Computed values

Within harmonic transition-state theory on RPBE//rev-vdW-DF2, H2(ads) → 2 H(ads) on acac-covered Ir(111) (3.1 ligands nm⁻²) (1.61 nm² cell, acac: acetylacetonate) (remark: the layer has a lower arrangement that the search missed; the search may have missed a lower arrangement of the layer; no saddle, as the path falls straight to the products) is found to have a base-10 logarithm of the reaction probability per incident gas molecule at 300 °C, if not blocked by the layer of -4.4. gaseous WF5(OiPr) (name: pentafluoro(isopropoxo)tungsten) was studied in r2SCAN-D4//ωB97X-D3(BJ) (remark: not checked against measurements; the ion is at best metastable), where its adiabatic ionisation potential (AIP) equals 10.29 eV. gaseous GaCl2(StBu) (name: (tert-butanethiolato)dichlorogallium) was studied in r2SCAN-D4//ωB97X-D3(BJ) (remark: not checked against measurements), where its IP_vert equals 9.29 eV, its adiabatic ionisation potential (AIP) equals 8.88 eV, its EA_ad equals 1.56 eV and its first VDE of the corresponding monoanion equals 2.69 eV. Within DFT-r2SCAN, an H atom (neighbours In at 1.85 Å (which has 4 O), Zn at 1.95 Å (4 O); nearest O at 2.60 and 2.79 Å) at an O vacancy holding one H (charge +1; as H on metal; the missing O was bonded to 1 In and 3 Zn; nearest metals Zn at 2.0 Å, In at 2.1 Å, Zn at 2.4 Å, Zn at 2.5 Å and Zn at 3.4 Å) in a-In–Ga–Zn–O with cation ratio In:Ga:Zn = 3:1:2 (remark: such values missed their lab check, which had only other elements; a learned potential made the glass) is found to have a ²H quadrupolar coupling constant (C_Q) of 0.036 MHz and an asymmetry parameter η of the electric field gradient tensor of 0.42. Within optB88-vdW on rev-vdW-DF2 geometries, an ordered monolayer of the thiol C7H8S (R-SH → RS* + ½ H2, R = benzyl) on pristine W(110) (4.04 molecules/nm², 2 per cell) (remark: not checked against measurements) is found to have a reaction energy per molecule relative to the uncoated surface and gas-phase molecules (negative = favorable) of -2.89 eV. A C atom (bonded to 1 C at 1.60 Å and 3 Si at 1.88 to 1.92 Å; 1.2 Å from the defect's centre; 1.3 Å into the 4H-SiC from the interface at the Si face (0001) of 4H-SiC) at a regular C-C bond with added H (charge -1; 0.5 Å into the 4H-SiC from the interface at the Si face (0001) of 4H-SiC) in a stack of model 4 of the polar SiO2/4H-SiC interfaces was studied in PBEsol ΔSCF on HSE06 geometries (remark: atoms' shifts narrowly missed their lab check; one small model of the interface; the named bond stays whole, and another breaks), where its change in the same atom's C 1s binding energy on introducing the defect equals -0.62 eV, its C 1s chemical shift due to initial-state effects, relative to the same atom in the defect-free system equals -0.73 eV and its screening part of the defect-induced C 1s core-level shift (same atom, with vs. without the defect) equals 0.11 eV. Within transition-state theory on rev-vdW-DF2//r2SCAN+rVV10, bis(acetylacetonato)dicarbonylruthenium adsorbed on SiOCH model surface of methylated a-SiO2 (2.8 Si-CH3/nm², 1.4 OH/nm²) (surface cell area 1.45 nm²) (remark: not checked against measurements; one patch of a glass that a learned potential made; the slab may have a lower form) is found to have an Arrhenius E_a for molecular desorption at 250 °C of 0.86 eV, a base-10 logarithm of the rate constant for desorption of the intact molecule in s⁻¹ at 150 °C of 9.5, a base-10 logarithm of the rate constant for desorption of the intact molecule in s⁻¹ at 250 °C of 11.5 and a base-10 logarithm of the rate constant for desorption of the intact molecule in s⁻¹ at 350 °C of 12.8. Within RPBE//rev-vdW-DF2, the reaction SiHOCH(CH2N(CH3)2)(CH3)* → SiOCH(CH2N(CH3)2)(CH3)* + H* on Si-terminated NiSi2(111) is found to have an activation energy from the adsorbed reactant of 0.28 eV. A Si atom (bonded to 3 O at 1.58 to 1.59 Å and 1 F at 1.67 Å; bonded to the added F; 3.5 Å into the amorphous SiO2 from the interface) at an O vacancy with added F (charge +1; 1.8 Å into the amorphous SiO2 from the interface) in a stack of SiO2 on strained Si0.75Ge0.25(001) lattice-matched in plane to Si was studied in HSE06 ΔSCF (remark: atoms' shifts narrowly missed their lab check; one small model of the interface; the alloy is an ordered stand-in; the frozen core made Si's shifts 12% too large in test molecules), where its change in the same atom's Si 2p binding energy on introducing the defect equals 1.67 eV. The removal of one surface atom as GeH(g) on initially bare Ge(100), with buckled dimers (p(2×2)), after adsorbing 6.3 H per nm² (1.28 nm² cell) was studied in rev-vdW-DF2//r2SCAN+rVV10 (remark: not checked against measurements; an upper bound), where its E_rem, lowest value among the sites found, any ligands sourced from the surface equals 5.05 eV. the formation of the TeCl⁺/NCO⁻ ion pair in electron collisions with free TeCl(NCO) molecules was studied in B2GP-PLYP-D3(BJ)//ωB97X-D3(BJ) (remark: not checked against measurements), where its thermodynamic threshold (T = 0 K) equals 7.79 eV. the gas-phase ligand exchange HfF4 + Al(C2H5)3 → Hf(C2H5)F3 + Al(C2H5)2F was studied in r2SCAN-D4 on a saddle from the learned potential OrbMol-v2 (remark: not checked against measurements; DFT didn't confirm this saddle), where its electronic energy of the transition structure in step 1 of the 2-step singlet mechanism referenced to the isolated reactants equals -96.8 kJ mol⁻¹.